| Formula | Symmetry | System | Theory | Remark | Result |
|---|---|---|---|---|---|
| a-InGaZnO4 cooled at a rate of 270 × 10¹² K/s | - | metal atom (of those within 4 Å) whose 1s level changes most at interstitial H (charge +1) | r2SCAN ΔSCF | not checked against measurements; a learned potential made the glass; without the cell's charged background, about 0.2 eV higher per unit of positive charge; some sites include a lasting rearrangement of the glass | core-level In 3d binding-energy shift (relative to its element's mean in the defect-free film, lowest of 8 sites where that is In) -0.03 eV; core-level In 3d binding-energy shift (relative to its element's mean in the defect-free film, highest of 8 sites where that is In) 0.75 eV; core-level In 3d binding-energy shift (relative to its element's mean in the defect-free film, mean over the 3 sites where it's bonded to 5 O) 0.42 eV; core-level In 3d binding-energy shift (relative to its element's mean in the defect-free film, mean over the 4 sites where it's bonded to 6 O) 0.10 eV; core-level Zn 2p binding-energy shift (relative to its element's mean in the defect-free film, mean over 12 sites where that is Zn) 0.43 eV; core-level Zn 2p binding-energy shift (relative to its element's mean in the defect-free film, lowest of 12 sites where that is Zn) -0.06 eV |
| amorphous oxide of In and Zn in the atomic ratio 1:1 | - | In atom (with a share of the trapped electrons; neighbours O at 2.12, 2.15, 2.20 and 2.33 Å; nearest metal In at 2.95 Å; 5.94 Å from the defect) at interstitial H (charge -1; as a hydroxyl; nearest metals Zn at 2.2 Å, Zn at 2.4 Å, In at 2.6 Å, In at 2.6 Å and In at 2.7 Å) | LAK ΔSCF on r2SCAN geometries | not checked against measurements; a learned potential made the glass; metals trap two of the electrons, and in HSE06 such forms are almost never as stable as charge +1; includes a lasting rearrangement of the glass; without the cell's charged background, about 0.2 eV higher per unit of positive charge | core-level In 3d binding-energy shift (relative to its element's mean in the defect-free film) -0.08 eV |
| indium phosphide (InP) | - | point defect O_i, charge 0, atom: In with 1 O at 2.09 Å and 3 P at 2.52 to 2.53 Å, 2.1 Å from the defect | HSE06 ΔSCF on r2SCAN geometries | such values missed their lab check, which had only other elements; one k-point can split like atoms by about 0.3 eV | core-level In 3d binding-energy shift (relative to the perfect crystal) -0.04 eV |
| amorphous In-Ga-Zn oxide (In:Ga:Zn = 3:1:1) | - | In atom (neighbours O at 2.13, 2.14, 2.17, 2.19, 2.29 and 2.37 Å; nearest metal In at 3.32 Å; 3.05 Å from the defect) at interstitial H (charge +1; as a hydroxyl; nearest metals Zn at 2.5 Å, In at 2.7 Å, Zn at 2.7 Å, In at 2.8 Å and Zn at 2.8 Å) | r2SCAN ΔSCF | not checked against measurements; a learned potential made the glass; without the cell's charged background, about 0.2 eV higher per unit of positive charge | core-level In 3d binding-energy shift (relative to its element's mean in the defect-free film) 0.10 eV |
| amorphous In-Ga-Zn oxide (In:Ga:Zn = 2:1:2) | - | In atom (with a share of the trapped electrons; neighbours O at 2.16, 2.26, 2.28, 2.34 and 2.65 Å; nearest metal Ga at 2.59 Å; 4.85 Å from the defect) at interstitial H (charge -1; as a hydroxyl; nearest metals Zn at 2.3 Å, Ga at 2.5 Å, Ga at 2.5 Å, Zn at 2.6 Å and Zn at 2.8 Å) | HSE06 ΔSCF on r2SCAN geometries | not checked against measurements; a learned potential made the glass; metals trap two of the electrons, and in HSE06 such forms are almost never as stable as charge +1; without the cell's charged background, about 0.2 eV higher per unit of positive charge | core-level In 3d binding-energy shift (relative to its element's mean in the defect-free film) -0.19 eV |
| bixbyite In2O3 | Ia-3 | Br on O's site, charge +3, atom: In with 4 O at 2.04 to 2.11 Å and 1 Br at 2.57 Å, 2.6 Å from the defect | r2SCAN ΔSCF | such values missed their lab check, which had only other elements | core-level In 3d binding-energy shift (relative to the same site in the perfect crystal) 1.65 eV; core-level In 3d binding-energy shift (relative to the mean over In's sites in the perfect crystal) 1.66 eV; initial-state part of the In 3d shift (relative to the same site in the perfect crystal) 1.83 eV; final-state (screening) part of the In 3d shift (relative to the same site in the perfect crystal) -0.18 eV |